crystal  system  functional  remark  net reaction energy per atom removed [eV]
fluorinated m-ZrO2(-111) with 18.0 F/nm²  reaction Zr* + 4 F* + 4 iPrOH(g) → Zr vacancy + Zr(OiPr)4(g) + 4 HF(g) at a top Zr atom (originally bonded to 6 F; already out on the surface, 6.4 Å from its lattice site), rebuilt surface geometry, in-plane cell area 1.33 nm²  ωB97M-V//r2SCAN+rVV10  r2SCAN+rVV10 missed its lab check on which materials etch; the surface has many rebuilt forms, and lower ones may exist; the surface is metastable, as it has a lower form  4.24
(-111) HfF4  reaction Hf* + 4 F* + 2 Hhfac(g) → Hf vacancy + HfF2(hfac)2(g) + 2 HF(g) at a top Hf atom (originally bonded to 6 F), A = 1.78 nm² per surface cell  rev-vdW-DF2//r2SCAN+rVV10  r2SCAN+rVV10 missed its lab check on which materials etch  2.05